DFT results

Task: estimate the r2SCAN result for Mo2ThSi2C (No. 123).
Answer: net magnetization 0.0 μB/atom

Task: estimate the r2SCAN result for the (101) SnNiZr10Sb4 surface (No. 97) (without spin polarization).
Answer: specific surface energy 1.5 J m⁻²

Task: estimate the Meep, on r2SCAN result for W3Ta4Ti (No. 47).
Answer: wire-grid polarizer extinction ratio at 365 nm 36.4 dB and transmission of the wire grid at 365 nm 64 %

Q: What does r2SCAN give for trirutile magnesium antimonate?
A: The lattice thermal conductivity along the a axis at 300 K from the Boltzmann transport equation with r2SCAN is 27.60 W/(m·K), the κ_lat,b (300 K, BTE, r2SCAN) is 27.60 W/(m·K), the κ_ph ∥ c (300 K, BTE, r2SCAN) is 33.09 W/(m·K), the cutoff MFP giving half of the total lattice thermal conductivity at 300 K by the BTE with the r2SCAN meta-GGA is 112.0 nm, the isotopically pure average lattice thermal conductivity at 300 K (r2SCAN, BTE) is 29.90 W/(m·K) and the four-phonon (4ph) share of scattering among the phonons responsible for heat transport at 300 K from the Peierls–Boltzmann equation in r2SCAN is 2.4 %.

Task: estimate the r2SCAN+rVV10 result for Ag3KTeSe (No. 2).
Answer: bulk modulus B_0 33 GPa

Q: What does Meep, on r2SCAN give for Fe3Se8 (No. 148)?
A: The wire-grid polarizer extinction ratio at 193 nm is 28.8 dB and the transmission of the wire grid at 193 nm is 28 %.

Q: What does r2SCAN+rVV10 give for Bi2SeS2 (No. 166)?
A: The bulk modulus B_0 is 35 GPa.

Q: What does DD-r2SCANH with spin-orbit coupling give for MoSc2O6 (No. 136)?
A: The offset of the lowest direct gap above the band gap computed with DD-r²SCANH is 0.00 eV.

Task: estimate the r2SCAN result for MoRu3 (P63/mmc).
Answer: transport spin polarization (negative if minority spins dominate) 0.00 %, min. plasma freq. over all directions 4.99 eV, largest principal plasma frequency 6.81 eV, ρλ 6.9 10⁻¹⁶ Ω m², best-axis resistivity scaling figure of merit ρ_0 × λ 4.7 10⁻¹⁶ Ω m² and resistivity × electron MFP, worst axis 9.1 10⁻¹⁶ Ω m²

Q: What does r2SCAN give for the (001) In3Cd3Sc2 surface (No. 47)?
A: The specific surface energy is 1.1 J m⁻².

Task: estimate the r2SCAN result for hafnium phosphide (HfP) (No. 225).
Answer: net magnetization 0.0 μB/atom

Task: estimate the r2SCAN result for Pt2YGe (No. 62).
Answer: density 12.57 g/cm3, energy relative to competing phases -16 meV/atom, atomisation energy per atom 5.94 eV/atom and density of states at the Fermi level 0.32 per eV per atom

Task: estimate the r2SCAN+rVV10 result for the (010) Al2SiTe surface (No. 33).
Answer: specific surface energy 0.8 J m⁻²

Q: What does Boltzmann equation in r2SCAN+U give for VNbO4 (No. 12)?
A: The coherence fraction κ_C/κ_L at 300 K (r2SCAN+U, BTE) is 4.96 % and the average phonon linewidth-to-frequency ratio at 300 K from the Boltzmann transport equation with r2SCAN+U is 1.96 %.

Task: estimate the r2SCAN result for W3ZnK4O12 (No. 2).
Answer: modulus of rigidity (G) 14 GPa and Young's modulus E 36 GPa

Q: What does r2SCAN give for PtFe7 (No. 229)?
A: The density is 9.84 g/cm3, the energy relative to competing phases is 9 meV/atom, the atomisation energy per atom is 4.91 eV/atom and the density of states at the Fermi level is 0.33 per eV per atom.

Task: estimate the r2SCAN result for V4Si2C (No. 55).
Answer: modulus of rigidity (G) 125 GPa and Young's modulus E 312 GPa

Task: estimate the r2SCAN+rVV10 result for the (001) HgAg2GeTeSe3 surface (No. 1) (remark: may be polar).
Answer: specific surface energy 0.4 J m⁻²

Q: What does r2SCAN give for VZn2BiO6 (No. 62)?
A: The density is 6.15 g/cm3, the energy relative to competing phases is 14 meV/atom and the atomisation energy per atom is 4.60 eV/atom.

Q: What does Boltzmann equation in r2SCAN give for Sr2GdRuO6 (P21/c) (remark: without scattering by spins)?
A: The ratio of κ_L in the most conductive direction to that in the least conductive at 300 K (Boltzmann transport, r²SCAN) is 1.20, the lowest directional κ_L at 300 K (r2SCAN, phonon BTE) is 2.81 W/(m·K) and the orientationally averaged κ_lat at 300 K from r2SCAN is 3.02 W/(m·K).

Task: estimate the r2SCAN result for CaFe3Al9 (C2/m).
Answer: V/N 15 Å³/atom

Measurements on Y3Sc2Ga3O12 (garnet, Ia-3d) find a Young's modulus of 218 GPa (single crystal, Nd,Cr-doped laser crystal).
Task: estimate the r2SCAN result for Y3Sc2Ga3O12 (Ia-3d).
Answer: modulus of rigidity (G) 82 GPa and Young's modulus E 210 GPa

Task: estimate the r2SCAN result for the (110) NiCoLa4 surface (No. 26) (without spin polarization).
Answer: specific surface energy 0.8 J m⁻²

Task: estimate the DD-RSH-CAM with spin-orbit coupling result for Be4Se3S (No. 115).
Answer: theoretical E_g 3.8 eV

Q: What does r2SCAN give for BiLiSi2O6 (No. 15)?
A: The formation energy is -2.5 eV/atom.

Q: What does r2SCAN give for Ru3YB2 (No. 191)?
A: The bulk modulus B_0 is 236 GPa.

Q: What does r2SCAN+U+V (U and V by linear response) give for cadmium cobaltite spinel (element: Co)?
A: The largest atomic magnetic moment from r²SCAN+U+V is 0.00 μB.

Task: estimate the PBEsol result for Cd2Na (No. 191) (wavelength: 633, thickness: 10).
Answer: CIELAB yellow-blue coordinate b* -1, chroma √(a*² + b*²) 1, solar absorptance of a flat surface 22 %, daylight transmittance at a film thickness of 10 nm 20 %, width of the photon-energy range with indefinite permittivity 0.00 eV and reflectivity difference ΔR between polarisations at λ = 633 nm 2 points

Task: estimate the r2SCAN result for Sc3AsSe2 (No. 15).
Answer: density 4.98 g/cm3, energy relative to competing phases 5 meV/atom, atomisation energy per atom 5.12 eV/atom and density of states at the Fermi level 0.48 per eV per atom

Q: What does Boltzmann equation in r2SCAN give for Ga2Mg3S6 (No. 146)?
A: The ratio of κ_L in the most conductive direction to that in the least conductive at 300 K (Boltzmann transport, r²SCAN) is 1.01, the lowest directional κ_L at 300 K (r2SCAN, phonon BTE) is 6.15 W/(m·K), the mean relative phonon linewidth at 300 K (r2SCAN) is 1.4 % and the directionally averaged lattice thermal conductivity κ_L at 300 K from the r2SCAN phonon BTE is 6.20 W/(m·K).

Q: What does r2SCAN give for MgKSb (No. 129)?
A: The bulk modulus B_0 is 25 GPa.

Q: What does r2SCAN give for the (110) Cd4TeSeS2 surface (No. 121)?
A: The specific surface energy is 0.3 J m⁻².